| formula | space group | functional | remark | result | measured |
|---|---|---|---|---|---|
| double perovskite LiBa2ReO6 | Fm-3m | DFT (r2SCAN) | - | max. phonon frequency 812 1/cm; first moment of the normalized phonon density of states 316 1/cm; Debye temperature θ_D from the average phonon frequency 606 K; width of the widest forbidden frequency range between phonon bands 87 1/cm; zero-point vibrational energy 58.7 meV per atom; specific heat at constant volume at 298 K 0.353 kJ/(kg K) | - |
| Sr6BiFeB6O18 | R-3 | r²SCAN+U | - | max. phonon frequency 1358 1/cm; highest LO phonon frequency at Γ 1346 1/cm; first moment of the normalized phonon density of states 460 1/cm; Debye temperature θ_D from the average phonon frequency 882 K; width of the widest forbidden frequency range between phonon bands 235 1/cm; zero-point vibrational energy 85.5 meV per atom | - |
| SrBa3Te4 | Cmmm | r²SCAN+rVV10 | - | max. phonon frequency 148 1/cm; highest LO phonon frequency at Γ 148 1/cm; first moment of the normalized phonon density of states 85 1/cm; Debye temperature θ_D from the average phonon frequency 164 K; width of the widest forbidden frequency range between phonon bands 0 1/cm; zero-point vibrational energy 15.9 meV per atom | - |
| cubic zinc sulfide | - | DFT (r2SCAN) | - | max. phonon frequency 342 1/cm; highest LO phonon frequency at Γ 342 1/cm; first moment of the normalized phonon density of states 214 1/cm; Debye temperature θ_D from the average phonon frequency 411 K; width of the widest forbidden frequency range between phonon bands 61 1/cm; zero-point vibrational energy 39.9 meV per atom | zone-centre LO phonon = 355 cm⁻¹ (sphalerite), Debye temperature = 341 K (sphalerite, 0 K) |
| BP3N6 | P21/c | DFT (r2SCAN) | - | max. phonon frequency 1403 1/cm; highest LO phonon frequency at Γ 1403 1/cm; first moment of the normalized phonon density of states 679 1/cm; Debye temperature θ_D from the average phonon frequency 1302 K; width of the widest forbidden frequency range between phonon bands 81 1/cm; zero-point vibrational energy 126.2 meV per atom | - |
| La3Y2Ga3O12 | Ia-3d | DFT (r2SCAN) | - | max. phonon frequency 685 1/cm; first moment of the normalized phonon density of states 322 1/cm; Debye temperature θ_D from the average phonon frequency 618 K; width of the widest forbidden frequency range between phonon bands 8 1/cm; zero-point vibrational energy 59.9 meV per atom; specific heat at constant volume at 298 K 0.401 kJ/(kg K) | - |
| Sc2GeTe4 | C2/m | r²SCAN+rVV10 | - | max. phonon frequency 259 1/cm; highest LO phonon frequency at Γ 259 1/cm; first moment of the normalized phonon density of states 120 1/cm; Debye temperature θ_D from the average phonon frequency 229 K; width of the widest forbidden frequency range between phonon bands 0 1/cm; zero-point vibrational energy 22.2 meV per atom | - |
| rock salt yttrium monoselenide | - | DFT (r2SCAN) | - | max. phonon frequency 206 1/cm; first moment of the normalized phonon density of states 136 1/cm; Debye temperature θ_D from the average phonon frequency 260 K; width of the widest forbidden frequency range between phonon bands 37 1/cm; zero-point vibrational energy 25.2 meV per atom; specific heat at constant volume at 298 K 0.285 kJ/(kg K) | - |
| SrC2O2N2 | R3c | DFT (r2SCAN) | - | max. phonon frequency 1601 1/cm; highest LO phonon frequency at Γ 1601 1/cm; first moment of the normalized phonon density of states 647 1/cm; Debye temperature θ_D from the average phonon frequency 1241 K; width of the widest forbidden frequency range between phonon bands 146 1/cm; zero-point vibrational energy 120.3 meV per atom | - |
| BaPt2S4 | P21/m | DFT (r2SCAN) | - | max. phonon frequency 475 1/cm; highest LO phonon frequency at Γ 475 1/cm; first moment of the normalized phonon density of states 210 1/cm; Debye temperature θ_D from the average phonon frequency 403 K; width of the widest forbidden frequency range between phonon bands 61 1/cm; zero-point vibrational energy 39.0 meV per atom | - |
| FeCu2F6 | P21/c | r²SCAN+U | - | max. phonon frequency 523 1/cm; first moment of the normalized phonon density of states 255 1/cm; Debye temperature θ_D from the average phonon frequency 488 K; width of the widest forbidden frequency range between phonon bands 18 1/cm; zero-point vibrational energy 47.3 meV per atom; specific heat at constant volume at 298 K 0.654 kJ/(kg K) | - |
| MnZn2O4 | P4322 | r²SCAN+U | - | max. phonon frequency 694 1/cm; first moment of the normalized phonon density of states 366 1/cm; Debye temperature θ_D from the average phonon frequency 702 K; width of the widest forbidden frequency range between phonon bands 0 1/cm; zero-point vibrational energy 68.0 meV per atom; specific heat at constant volume at 298 K 0.530 kJ/(kg K) | - |
| IrLa3 | Pnma | DFT (r2SCAN) | - | max. phonon frequency 137 1/cm; first moment of the normalized phonon density of states 75 1/cm; Debye temperature θ_D from the average phonon frequency 144 K; width of the widest forbidden frequency range between phonon bands 0 1/cm; zero-point vibrational energy 13.9 meV per atom; specific heat at constant volume at 298 K 0.162 kJ/(kg K) | - |
| LuNb6Cl18 | R-3 | r²SCAN+rVV10 | may be too low, without LO-TO splitting | max. phonon frequency 379 1/cm | - |
| CuEr3GeS7 | P63 | DFT (r2SCAN) | - | max. phonon frequency 433 1/cm; highest LO phonon frequency at Γ 433 1/cm; first moment of the normalized phonon density of states 204 1/cm; Debye temperature θ_D from the average phonon frequency 391 K; width of the widest forbidden frequency range between phonon bands 25 1/cm; zero-point vibrational energy 37.9 meV per atom | - |
| HgMg3Se4 | Pmn21 | r²SCAN+rVV10 | - | max. phonon frequency 333 1/cm; highest LO phonon frequency at Γ 333 1/cm; first moment of the normalized phonon density of states 169 1/cm; Debye temperature θ_D from the average phonon frequency 325 K; width of the widest forbidden frequency range between phonon bands 97 1/cm; zero-point vibrational energy 31.5 meV per atom | - |